Calculated properties

Task: estimate the r²SCAN result for Mn2Fe5Al [P4/mmm].
Answer: maximum atomic magnetic moment μ_max 3.71 μB, magnetisation μ0M 1.30 T and abs((N_↑ − N_↓)/(N_↑ + N_↓)) at EF 61 %

Task: estimate the r²SCAN+U result for triclinic copper arsenate [P-1, triclinic].
Answer: maximum atomic magnetic moment μ_max 0.74 μB, magnetisation μ0M 0.00 T and E(lowest non-FM order) − E(FM) -13 meV per magnetic atom

Q: What does r²SCAN give for trigonal CaMnSe2 [P3m1, trigonal]?
A: The maximum atomic magnetic moment μ_max is 4.23 μB, the magnetisation μ0M is 0.00 T and the E(lowest non-FM order) − E(FM) is -51 meV per magnetic atom.

Q: What does r²SCAN give for CeGa2H2 [P-3m1] (remark: the magnetic order is undecided)?
A: The maximum atomic magnetic moment μ_max is 0.96 μB, the magnetisation μ0M is 0.00 T, the abs((N_↑ − N_↓)/(N_↑ + N_↓)) at EF is 0.00 % and the E(lowest non-FM order) − E(FM) is -1 meV per magnetic atom.

Q: What does r²SCAN+rVV10 give for monoclinic CeZrF7 [P21, monoclinic] (remark: the magnetic order is undecided)?
A: The maximum atomic magnetic moment μ_max is 0.93 μB, the magnetisation μ0M is 0.08 T and the E(lowest non-FM order) − E(FM) is 0.0 meV per magnetic atom.

Q: What does r²SCAN give for tetragonal LiTm3In4 [P4/mmm, tetragonal] (remark: 4f moments left out; the magnetic order is undecided)?
A: The maximum atomic magnetic moment μ_max is 0.18 μB, the magnetisation μ0M is 0.02 T and the abs((N_↑ − N_↓)/(N_↑ + N_↓)) at EF is 18 %.

Task: estimate the r²SCAN result for rhombohedral Fe3Pb2 [R-3m, rhombohedral].
Answer: maximum atomic magnetic moment μ_max 2.77 μB, magnetisation μ0M 1.02 T, abs((N_↑ − N_↓)/(N_↑ + N_↓)) at EF 41 % and E(lowest non-FM order) − E(FM) 36 meV per magnetic atom

Q: What does r²SCAN give for tetragonal ScFe4Ge2 [P42/mnm, tetragonal]?
A: The maximum atomic magnetic moment μ_max is 2.60 μB, the magnetisation μ0M is 0.00 T, the abs((N_↑ − N_↓)/(N_↑ + N_↓)) at EF is 0.00 % and the E(lowest non-FM order) − E(FM) is -7 meV per magnetic atom.

Q: What does r²SCAN give for Nb2FeB2 [P4/mbm]?
A: The maximum atomic magnetic moment μ_max is 2.34 μB, the magnetisation μ0M is 0.00 T, the abs((N_↑ − N_↓)/(N_↑ + N_↓)) at EF is 0.00 % and the E(lowest non-FM order) − E(FM) is -50 meV per magnetic atom.

Task: estimate the r²SCAN result for orthorhombic TaFeSi2 [Pbam, orthorhombic].
Answer: maximum atomic magnetic moment μ_max 1.01 μB, magnetisation μ0M 0.00 T, abs((N_↑ − N_↓)/(N_↑ + N_↓)) at EF 0.00 % and E(lowest non-FM order) − E(FM) -5 meV per magnetic atom

Q: What does r²SCAN+U give for monoclinic Ni6(P3O10)(P2O7)2 [P21/m, monoclinic] (remark: the magnetic order is undecided)?
A: The maximum atomic magnetic moment μ_max is 1.76 μB, the magnetisation μ0M is 0.34 T, the abs((N_↑ − N_↓)/(N_↑ + N_↓)) at EF is 2 % and the E(lowest non-FM order) − E(FM) is -1 meV per magnetic atom.

Task: estimate the r²SCAN result for orthorhombic Fe5Ga3Ge2 [Cmcm, orthorhombic].
Answer: maximum atomic magnetic moment μ_max 2.51 μB, magnetisation μ0M 0.00 T, abs((N_↑ − N_↓)/(N_↑ + N_↓)) at EF 0.00 % and E(lowest non-FM order) − E(FM) -13 meV per magnetic atom